## cubic copper [Fm-3m, cubic], substitutional F-F pair on Cu sites, 108-atom host supercell
r²SCAN results
remark: not checked against measurements; the two sharing one site, which wasn't tried, may be lower; only an order of magnitude, with no vibrational entropy
base-10 logarithm of the mass-action constant for pair formation at 100 °C (dilute solution, concentrations per host atom): 6.6
base-10 logarithm of the mass-action constant for pair formation at 400 °C (dilute solution, concentrations per host atom): 3.1

## 4H-carborundum, N on the C site adjacent to an O interstitial, 4H polytype, charge 0, spin 1/2, on the quasi-cubic site of C, about Cs symmetry, nucleus: Si with 4 C at 1.88 to 1.89 Å, 2.71 Å from the atom with the most spin, mean of 2 alike
DD-PBE0 on HSE06 geometries results
remark: this charge is never the stable one; the isotropic part lacks core polarization
²⁹Si Fermi contact term: -21.7 MHz
anisotropic HF interaction constant b for ²⁹Si (defined by A∥ = a + 2b): -0.84 MHz

## amorphous Ga-Zn-O with Ga:Zn = 1:5, Zn atom (bonded to 4 O; 2.93 Å from the defect) at interstitial H (charge +1; as a hydroxyl; nearest metals Zn at 2.3 Å, Zn at 2.4 Å, Zn at 2.5 Å, Zn at 2.7 Å and Zn at 2.7 Å)
r²SCAN results
remark: not checked against measurements; a learned potential made the glass; includes a lasting rearrangement of the glass; without the cell's charged background, about 0.2 eV higher per unit of positive charge; with the core hole its sign may differ
Zn 1s BE shift (initial state only) vs. mean Zn BE of the defect-free film: -0.01 eV
initial-state zinc 1s core-electron binding energy minus that of the same atom without the defect: -0.11 eV

## L12 Cu3Pt, orientation-averaged, single crystal, diffuse surface scattering (p = 0)
r2SCAN + a Boltzmann size-effect model results
remark: not checked against measurements; its bulk resistivity comes from a calculation that missed its lab check
resistivity of a 5 nm wide square wire at 295 K: 21.1 μΩ-cm
resistivity of a 10 nm wide square wire at 295 K: 12.2 μΩ-cm
resistivity of a 20 nm wide square wire at 295 K: 7.67 μΩ-cm
resistivity of a 50 nm wide square wire at 295 K: 4.87 μΩ-cm

## the gas-phase dissociative ionization e⁻ + GaMe(NH3) → Ga(NH3)⁺ + CH3 + 2 e⁻
B2GP-PLYP-D3(BJ)//ωB97X-D3(BJ) results
remark: not checked against measurements
thermochemical reaction threshold ΔE(0 K): 7.52 eV

## a-InGaZnO (In:Ga:Zn = 4:1:1), O atom (bonded to 4 In at 2.14 to 2.21 Å), pristine structure from quench run 2
LAK on r2SCAN geometries results
remark: such values missed their lab check; a learned potential made the glass
NQCC C_Q for ¹⁷O: 0.83 MHz

## t-phase (P42/nmc) ZrO2 with Y and Sc dopants on 3.12% and 3.12% of the cation sites and compensating vacancies on 1.56% of the O sublattice, relaxed lattice parameters and positions (zero stress), one Zr30YScO63 SQS, no configurational averaging
HSE06 on r2SCAN+rVV10 geometries results
remark: not checked against measurements
highest occupied level relative to that of the polar Pca2_1 phase, aligned at the anions: -0.13 eV
lowest unoccupied level relative to that of the polar Pca21 phase, aligned at the anions: 0.55 eV

## hafnon (hafnium(IV) silicate), B on the Si site, charge -1, atom: Hf with 8 O at 2.11 to 2.38 Å, 2.8 Å from the defect
HSE06 ΔSCF on r2SCAN geometries results
remark: such values missed their lab check, which had only other elements; the frozen core may make Hf's shifts 10 to 20% too large
Hf 4f core-level binding energy shift from the defect-free crystal: -0.50 eV